hybrid DFT (HSE06) run on BaGa2Se2Te2 (Cccm) finished: bulk modulus K = 25 GPa
EV93 run on MnFe₃Ni₈ (Fmmm), under +3% shear between [001] and [010] finished: net spin moment = 1.4 Bohr magnetons per atom
DFT (r2SCAN) run on Na₂Sc₂As₂O (I4/mmm), uniaxial strain ε = +2.4% along [001] finished: V/N = 20 Å³ per atom
hybrid DFT (HSE06) run on Y₂Zn₂Cd (P4/mbm), in the unit cell of Y₂Zn₂In (remark: doubtful) finished: density of states within about 0.2 eV of the Fermi energy = 0.744 states/eV per atom
DFT-PBEsol run on magnesium orthotitanate (Imma), -1.6% equibiaxial strain in (010) finished: conduction-band effective mass = 1.65 mₑ
r²SCAN+D3(BJ) run on arsenic pentachloride (P6₃/mmc) finished: conduction-band effective mass = 0.46 mₑ
GFN1-xTB (tight binding) run on NiCo₃Si₈ (Cmmm), -2.4% equibiaxial strain in (001) finished: strain energy Es = 10.78 meV per atom, average in-plane stress (tensile positive) = -5.881 GPa
PET-OMat-S (machine-learned potential) run on Ba₃Sb₂Si₂ (Immm) finished: min. optical phonon freq. at Γ (imag. as negative) = -104.7 1/cm
PET-OMAD-S (machine-learned potential) run on MgAl₂P₂ (P6₃/mmc) finished: V/N = 19 Å³ per atom
DFT (r2SCAN) run on PdNi₂Si₄ (R-3m) finished: calculated band gap Eg = 0.0 eV
HSE03 run on Ge₄SeTe₃ (Pmc2₁), -1.5% equibiaxial strain in (001) finished: calculated band gap Eg = 0.4 eV
PET-OMat-S (machine-learned potential) run on FePt₃Pd₃ (Cm) finished: ΔEf = -0.1 eV atom⁻¹
DFT-PBEsol run on Cu2CaGeTe4 (Aem2) finished: density of states within about 0.4 eV of the Fermi energy = 0.316 states/eV per atom, ΔE vs. I-42m order = 5.489 meV per atom
DFT (r2SCAN) run on V₅Al₂C₃ (R-3m), under +4.5% shear between [1-100] and [11-20] finished: mean nearest-neighbour distance = 2.137 Å, smallest first-neighbour distance of vanadium = 1.970 Å, largest V–ligand distance in the first coordination shell = 2.102 Å
hybrid DFT (HSE06) run on magnesium orthosilicate (P-3m1), uniaxial strain ε = -2.25% along [1-100] finished: calculated band gap Eg = 6.7 eV; vs experiment: unstrained Mg2SiO4 (forsterite, Pnma): band gap 8.7 eV (300 K, normal-incidence specular reflectance)
PET-OMat-S (machine-learned potential) run on Fe₂CoNiB₄ (Amm2) finished: ΔEf = -0.3 eV atom⁻¹
RPA@PBEsol run on Co₅CuP (P4/mmm) (remark: doubtful: it includes the strain energy of another functional's geometry) finished: ΔEf = 0.0 eV atom⁻¹
r²SCAN+D3(BJ) run on Hf₂Sn₃Se₁₀ (C2/m) finished: smallest first-neighbour distance of selenium = 2.664 Å, largest Se–ligand distance in the first coordination shell = 2.751 Å
DFT (r2SCAN) run on IGZO (R3m), +1% equibiaxial strain in (10-10) finished: strain energy Es = 1.704 meV per atom, average in-plane stress (tensile positive) = 2.442 GPa
evGW0@r²SCAN run on MgZnSSe (Pm) finished: calculated band gap Eg = 3.8 eV
DFT (r2SCAN) run on ScHfTaO₆ (P-31c), -1.5% equibiaxial strain in (0001) finished: V/N = 12 Å³ per atom
DFT-PBEsol run on Pb₃MgS₄ (Cmmm) finished: V/N = 24 Å³ per atom
SG4 run on Sn₅Ge₁₀Pb (P3m1) finished: ΔEf = 0.1 eV atom⁻¹
evGW@r²SCAN run on FeGaI₆ (Cm), at 0.5 GPa finished: calculated band gap Eg = 4.5 eV
DFT-PBEsol run on La6Al2NO (Fm-3m) finished: ΔEf = -1.1 eV atom⁻¹
rSCAN run on Sc₂Rh₄ZnAl (P4/mmm) (remark: doubtful: it includes the strain energy of another functional's geometry) finished: ΔEf = -1.0 eV atom⁻¹
rev-vdW-DF2 run on ZrTaSn₂S₈ (P2/m), +1.2% equibiaxial strain in (100) finished: density of states within about 0.4 eV of the Fermi energy = 0.233 states/eV per atom, strain energy Es = 1.339 meV per atom, average in-plane stress (tensile positive) = 0.851 GPa
CAM-B3LYP run on C₄O₆ (P2₁/c) finished: calculated smallest direct gap = 8.094 eV
PBEsol+SOC run on TiFePd₂ (I4/mmm) finished: density of states within about 0.2 eV of the Fermi energy = 0.739 states/eV per atom, largest atomic spin magnetic moment = 2.620 μB, maximum absolute site-resolved orbital moment m_orb = 0.077 μB
SCAN run on Ba₂HfSe₄ (I4/mmm) finished: calculated smallest direct gap = 0.981 eV
Stillinger-Weber (force field) run on Cd₄HgS₄Te (Imm2) finished: min. optical phonon freq. at Γ (imag. as negative) = 50.36 1/cm
DFT (r2SCAN) run on Hf₃NbO₈ (P-4m2), under biaxial strain of -2.25% in the (001) plane, other dimensions fixed (remark: doubtful) finished: strain energy Es = 24.78 meV per atom